First-principles data

Compound & Case & Method & Remark & Result \\
\hline
monoclinic ZrO₂ & Ca_Zr–Cl_O pair & hybrid DFT (HSE06) & the host may rearrange around Ca_Zr–Cl_O(+3); Ca_Zr–Cl_O(+3) may not be converged; the host may rearrange around Ca_Zr(0); the host may rearrange around Cl_O(+3) & binding energy (positive if they attract) (Ca_Zr(0) + Cl_O(+3) → Ca_Zr–Cl_O(+3)) 0.87 eV \\
α-Al₂O₃ & Hf_Al–Hᵢ pair & hybrid DFT (HSE06) & - & binding energy (positive if they attract) (Hf_Al(+1) + H_i(+1) → Hf_Al–H_i(+2)) -0.26 eV; binding energy (positive if they attract) (Hf_Al(+1) + H_i(-1) → Hf_Al–H_i(0)) 2.15 eV; binding energy (positive if they attract) (Hf_Al(0) + H_i(-1) → Hf_Al–H_i(-1)) 1.38 eV; binding energy (positive if they attract) (Hf_Al(-1) + H_i(-1) → Hf_Al–H_i(-2)) 0.87 eV \\